First-principles data

Sb2O5 in Pbam by WC (remark: doubtful: it includes the strain energy of another functional's geometry) -> E − E(C2/c) 70.34 meV/atom